HgZn4Se4Te (Cm) by DFT-r2SCAN => V/N 25 Å³/atom
Sr3In2As4 (C2/m) by DFT-HSE06 => V/N 31 Å³/atom
Bi3Sr4LiO12 (Im-3m, #229) by DFT-HSE06 => V/N 14 Å³/atom
NdAlSi2 (P-3m1) by DFT-PBEsol => V/N 20 Å³/atom